aqueous [Ce(C6H5O7)(OH)(H2O)4], square antiprismatic, singlet, ligand bound by 1 alcohol O and 2 carboxyl O, protonated at carboxyl O; ligand, in any protonation state: citrate by ωB97M-V/SMD//B3LYP-D4 with 12 explicit outer waters => total intrinsic atomic orbital charge on the outer waters 0.03 e
ordered In$_{0.5}$Al$_{0.5}$P [P$\bar{4}$m2, No. 115], B dopant on a P site (B$_{\mathrm{P}}$) by r²SCAN (remark: this charge state isn't settled) => distance from the B atom to its nearest neighbour, Al (charge 0) 2.14 Å, displacement of the B atom from the lattice site (charge 0) 0.21 Å
wurtzite ZnO [P63mc], Cu on Zn's site, charge +1, 2 unpaired electrons, no free-carrier scattering, 1e20 defects/cm³, averaged over directions by HSE06 (partly with r2SCAN force constants) + T-matrix and Boltzmann transport (remark: the same calculation in r2SCAN missed its lab check on dopants that give free carriers; the defect's scattering is probably a little low; leaves out scattering by the defect's spin or reorientation; the change in the bonds probably reaches beyond the atoms calculated; from a small supercell, whose images affect the defect strongly) => lattice thermal conductivity at 200 K 52.7 W/(m K), lattice thermal conductivity at 400 K 27.3 W/(m K), lattice thermal conductivity at 600 K 18.0 W/(m K)
GaN(10$\bar{1}$0) surface with one OH on every surface Ga atom and one H on every surface N atom, etch step *Ga + *OH + HF(g) + NH3(g) → *Ga-F + H2O(g) + NH3(g) (HF turning OH into H2O, with NH3 as the proton's relay), periodic slab with a lateral area of 0.99 nm² by r2SCAN+rVV10 (remark: the saddle covers only a later part of the step; charges from the smooth valence density) => Bader charge of the reacting O atom at the transition state -1.31 e, Bader charge of the reacting F atom at the transition state -0.81 e, Bader charge of the reacting N atom at the transition state -1.35 e
clean (10$\bar{1}$0) surface of AlN, reaction Si2H6(g) → SiH3* + SiH3* (dissociative adsorption; SiH3 goes to the N atom and SiH3 to the Al atom) at two bonded surface atoms (bare Al and bare N), periodic cell with a 1.23 nm² cross section by HSE06-D3(BJ)//r2SCAN+rVV10 (remark: its k-points omit Γ, so the gap may be too wide; other bonds change too) => calculated gap of the thin slab with its surface states (at the transition state) 3.67 eV
the reaction SiH2F2* → SiH2F* + F* on Si-terminated Mo5Si3(110) by harmonic transition-state theory on optB88-vdW//rev-vdW-DF2 (remark: the same calculation in rev-vdW-DF2 missed its lab check on barriers; it probably has a faster way to split) => log10 of the forward rate constant in s⁻¹ (200 °C) -2.1, log10 of the forward rate constant in s⁻¹ (300 °C) 0.5, log10 of the forward rate constant in s⁻¹ (400 °C) 2.3, log10 of the backward rate constant in s⁻¹ (300 °C, per site at unit coverages) -0.2, log10 of the reaction probability per collision from the gas (300 °C) -6.9
amorphous In-Ga-Zn-O (In:Ga:Zn = 2:1:3), O atom (bonded to 2 In and 1 Zn; 3.43 Å from the defect) at an O vacancy holding two H (charge 0; as two H on metals; the missing O was bonded to 1 Ga and 3 Zn; nearest metals Zn at 1.9 Å, Zn at 2.0 Å, Zn at 2.5 Å, Ga at 3.2 Å and Zn at 3.3 Å) by LAK on r2SCAN geometries (remark: such values missed their lab check; a learned potential made the glass) => quadrupole coupling C_Q of ¹⁷O -3.70 MHz
water attack on cluster-modeled AlAs (Al(OH)$_2$(H$_2$O)-AsH$_2$) with Al-As bond rupture in aqueous solution, hydrolytic cleavage in neat water with 3 additional explicit waters by B3LYP-D4/C-PCM (remark: this method missed its lab check; the metal has fewer neighbors than in many solids, so may react far more easily than its film; the metal may hold too few waters; ωB97M-V's barriers on metals are below measured ones) => Gibbs energy rise at 25 °C (between the two points that set ωB97M-V's barrier) 52.0 kJ/mol
a-Si$_2$N$_2$O slab carrying 1.7 NH$_2$, 3.4 OH and 3.4 NH per nm² of surface, etch step (*N)(*O)2Si(NH2) + HCl(g) → (*N)(*O)SiCl(NH2) + *OH (HCl breaking the Si-O back bond), attack on the 1.63 Å bond of the Si with pre-reaction bonds to O (1.63, 1.64 Å) and N (1.71, 1.72 Å), in a cell of 1.18 nm² by rev-vdW-DF2//r2SCAN+rVV10 (remark: not checked against measurements; its edge-sharing tetrahedra may be unusually reactive; one patch of a glass that a learned potential made; one site of one small amorphous model; the surface is metastable, as it has a lower form) => reaction energy (from the separated reactants to the product) 0.15 eV
Ti solute occupying a host-atom site in the Σ5 (310)/[001] symmetric tilt GB of fcc Cu, 1 Ti per 0.20 nm² of GB, tension ⊥ GB, 0 K, fixed lateral cell, 40-site bicrystal, min. lateral size 3.6 Å, GB–GB distance 12 Å by r²SCAN (remark: not checked against measurements; usually a few % past an instability) => ideal tensile strength (the highest normal stress) 20.3 GPa
reaction 2 NiCp2(g) + 3/2 [AlCl3]2(g) + 13/2 H2(g) → Ni2Al3(s) + 4 CpH(g) + 9 HCl(g) by ωB97M-V with measured sublimation enthalpies and rev-vdW-DF2's formation energy of the solid (remark: this method missed its lab check) => reaction enthalpy at 298 K 6.83 eV
indium gallium oxide (amorphous, 2 In per 1 Ga), Ga atom (with a share of the trapped electrons; neighbours O at 1.90, 2.00 and 2.06 Å; H at 1.79 Å; nearest metal In at 2.75 Å; 1.5 Å from the defect) at an O vacancy holding one H (charge -1; as H on metal; the missing O was bonded to 2 In and 1 Ga; nearest metals Ga at 1.5 Å, In at 2.0 Å, In at 2.6 Å, In at 3.2 Å and Ga at 3.2 Å) by r²SCAN (remark: not checked against measurements; a learned potential made the glass; it may ionize in a larger cell; metals trap two of the electrons, and in HSE06 such forms are almost never as stable as charge +1; without the cell's charged background, about 0.2 eV higher per unit of positive charge; with the core hole its sign may differ) => initial-state Ga 1s binding-energy shift (relative to its element's mean in the defect-free film) 0.07 eV, initial-state Ga 1s binding-energy shift (relative to the same atom without the defect) 0.10 eV
hydroxylated α-Al$_2$O$_3$ (0001) facet with bridge-bonded OH at a surface concentration of 15.3/nm², O atom (in C4H13AlNO; bonded to H and Al; accepting an H bond from O) of the adsorbed product of the step O-AlH2(NEtMe2)* + H2O → O-AlH(OH)(NEtMe2)* + H2 (earlier: AlH3(NEtMe2) binds at O-H and loses H as H2), 0.73 nm⁻² coverage by PBEsol ΔSCF on r2SCAN+rVV10 geometries (remark: not checked against measurements; the product may have lower forms) => core-level O 1s binding-energy shift (relative to O bonded to 2 H in gaseous H2O) -4.97 eV
the aqueous cleavage of the Si-N bond of Si(NHSiH3)2(NH2)-NH2 (a cluster model of silicon nitride) by HO2⁻ (keeping its O-O bond), 3 further explicit waters, etchant at 1 mol/L, associative path by ωB97M-V/SMD//B3LYP-D4 (remark: this method missed its lab check; in ωB97M-V/SMD it lies below a neighboring minimum, so is no barrier from that side) => Gibbs energy of the third transition state relative to the separated reactants (Si-N breaks, 25 °C) 16.6 kJ/mol
gaseous Ge(OH), name: hydroxogermanium by binary-encounter-Bethe (BEB) theory on G0W0 levels//ωB97X-D3(BJ) (remark: this method missed its lab check) => peak total electron-impact ionization cross section 5.96 Å²
amorphous In-Ga-Zn oxide (In:Ga:Zn = 2:3:1), O atom (bonded to 1 In and 2 Ga at 1.86 to 2.25 Å), defect-free, quenched sample 7 by LAK on r2SCAN geometries (remark: such values missed their lab check; a learned potential made the glass; the sign means little, as η is near 1) => quadrupole coupling C_Q of ¹⁷O -4.10 MHz
reaction NiCp2* → Ni(Cp)* + (Cp)* on Ni(111) by r2SCAN+rVV10//rev-vdW-DF2 (remark: this method puts whole depositions too far uphill) => reaction energy (each species adsorbed separately) -1.78 eV
4H-carborundum, F-Al pair (F$_{\mathrm{C}}$–Al$_{\mathrm{Si}}$), 4H polytype, charge +1, spin 1/2, on the hexagonal site of Si and the quasi-cubic site of C, about Cs symmetry, nucleus: Si with 4 C at 1.87 to 1.89 Å, 3.08 Å from the atom with the most spin by PBEsol on HSE06 geometries (remark: this charge is never the stable one) => net spin on the atom (in its Voronoi cell) 0.010 electrons
zinc-blende InP [F-43m], N on P's site next to P on In's site, charge +1, spin 1/2, about C3v symmetry, nucleus: In with 1 N at 2.21 Å and 3 P at 2.56 to 2.58 Å, 2.21 Å from the atom with the most spin, mean of 3 alike by r2SCAN on HSE06 geometries (remark: this charge is never the stable one) => net spin on the atom (in its Voronoi cell) -0.014 electrons
interstitial C near the interface of nitrided SiO2 on the polar faces of 4H-SiC, 1.8 Å into the amorphous SiO2 from interface 1, the Si face, (0001), of 4H-SiC against nitrided SiO2, bonded to 1 C + 1 H at charge +2, bonded to 1 C + 2 Si at charge -2 by HISS (remark: one site in one model; the defect moves or rebonds away from this site; the same calculation in HSE06 missed its lab check) => effective correlation energy U (charge 0) 2.94 eV
monoclinic hafnium(IV) oxide, W-Sr pair (W$_{\mathrm{Hf}}$–Sr$_{\mathrm{Hf}}$), charge -2, spin 1, about C1 symmetry, nucleus: Hf with 7 O at 2.06 to 2.26 Å, 3.4 Å from the atom with the most spin by PBEsol on HSE06 geometries => net spin on the atom (in its Voronoi cell) 0.009 electrons
Ru(10$\bar{1}$0) with 4.4 F/nm² on the terrace, etch step *RuO3 + *F → RuO3F(g) (the Ru is an adatom, and takes F from the terrace), lateral cell area of 0.92 nm² by RPBE//r2SCAN+rVV10 (remark: not checked against measurements; its electronic state is in doubt; r2SCAN+rVV10's magnetism here may be an artefact; the open-shell product is less sure) => reaction energy (to the separated products) 4.09 eV, desorption energy of the gaseous product 4.34 eV
GaMe3 adsorbed on diamond(111), with one H on each top C atom, coverage 1.14 per nm², intact by rev-vdW-DF2//r2SCAN+rVV10 (remark: not checked against measurements) => adsorption energy (negative if bound) -0.38 eV
layered hexagonal (held flat) GaN with Li on 4.17% of the cation sites and P on 4.17% of the cation sites, stress-free, one quasi-random Ga44Li2P2N48 cell by r2SCAN+rVV10 => effective coordination number of N 3.4, mean bond length of N 1.903 Å
the reaction SiH* → H* + Si* on Si-terminated Mo3Si(110) precovered with 17.7 F per nm², 1.35 nm² cell by rev-vdW-DF2 (remark: not checked against measurements; the surface itself rearranges; the layer rearranges into a higher form than its reference, and a lower one may exist; an adsorbed state may be short-lived) => reaction energy (each species adsorbed separately) 0.99 eV
O vacancy with one H inside, in amorphous InNbO (cation ratio In:Nb = 5:1), mean over sites, Fermi level at the conduction band minimum, against ½O$_2$ and ½H$_2$ by HSE (remark: a learned potential made the glass; not checked against measurements; single trapped electrons weren't searched, and may be lower in hybrids) => formation energy (charge +1) 3.04 eV
V_Ga near the Si$_3$N$_4$/Al$_{0.25}$Ga$_{0.75}$N interface on the polar faces of Al$_{0.25}$Ga$_{0.75}$N, 0.7 Å into the Al0.25Ga0.75N from interface 1, the metal face, (0001), of Al0.25Ga0.75N against Si3N4, at a site bonded to 4 N, Fermi level at the VBM of Al0.25Ga0.75N, against α-Ga by HISS (remark: one site in one model; a hybrid's energy for a metal is a doubtful reference; not checked against measurements) => formation energy (charge 0) 7.79 eV, formation energy (charge -1) 9.97 eV, formation energy (charge -2) 12.79 eV, formation energy (charge -3) 16.15 eV
iridium monosilicide (IrSi) [Pnma, No. 62], free-standing [001] nanowire (d = 0.86 nm), Ir$_{13}$Si$_{13}$ per period, 26 atoms in total by PBEsol on rescaled r2SCAN geometries (remark: this method missed its lab check on elements' work functions) => work function 4.83 eV
IrO2 [P42/mnm], Be migration by the interstitial mechanism by optB86b-vdW on r2SCAN geometries (remark: not checked against measurements) => migration barrier (along [001]) 0.95 eV, migration barrier (in all three dimensions) 2.29 eV, solution energy at the highest saddle (against bulk Be) -0.80 eV
c-SrTiO$_3$:Nb (Pm-3m) with Nb_Ti on 12.5% of Ti sites, 2.1×10²¹ cm⁻³, periodic neutral impurities, r2SCAN lattice of the undoped host, spin-orbit coupling neglected by TASK on r2SCAN geometries (remark: not checked against measurements; forms that distort the whole host were lower) => shift on doping of the lowest level into which the conduction band edge splits -0.005 eV, spectral weight of the lowest level into which the conduction band edge splits 84 %, shift on doping of the second-lowest level into which the conduction band edge splits 0.226 eV, spectral weight of the second-lowest level into which the conduction band edge splits 15 %
CH$_2$CCH$_2$ adsorbed on the Al-terminated NiAl(100) surface by optB88-vdW//rev-vdW-DF2 (remark: the same calculation in rev-vdW-DF2 missed its lab check) => adsorption energy (negative if bound) -2.85 eV, formation energy (against CH4(g) and H2(g)) 1.80 eV
the reaction Ir(acac)3* → Ir(CH3C(O)CC(CH3)O)(acac)2* + H* on Ir(111) precovered with 3.7 NH per nm², 1.61 nm² cell, acac: acetylacetonate by harmonic transition-state theory on RPBE//rev-vdW-DF2 (remark: the layer has a lower arrangement that the search missed; the layer rearranges into a higher form than its reference, and a lower one may exist; the search may have missed a lower arrangement of the layer; may be too fast, as any rise to the separated fragments isn't counted; the reactant is unbound in this method, so this means little) => log10 of the forward rate constant in s⁻¹ (200 °C) 7.6, log10 of the forward rate constant in s⁻¹ (300 °C) 8.6, log10 of the forward rate constant in s⁻¹ (400 °C) 9.3